NaCuInGaO4 (P3m1) was studied in SevenNet-0 (machine-learned potential), where its average volume per atom equals 13.5 Å^3/atom.

GaTaAs2Br2 (Pm) was studied in PET-MAD-S 1.6+D3(BJ) (machine-learned potential), where its average volume per atom equals 23.4 Å^3/atom.